Computed values

PBEsol gives Mo randomly substituted for Ta in Ta (Im-3m, no. 229) (12.0 per 100 lattice sites) a closest Mo···Mo contact of 2.76 Å, a d$_{min}$(Mo–Ta) of 2.73 Å and a closest Ta···Ta contact of 2.77 Å.

PBEsol gives Mo randomly substituted for Ru in Ru (P6$_3$/mmc, no. 194) (6.2 per 100 lattice sites) a closest Mo···Mo contact of 2.67 Å, a d$_{min}$(Mo–Ru) of 2.60 Å and a closest Ru···Ru contact of 2.60 Å.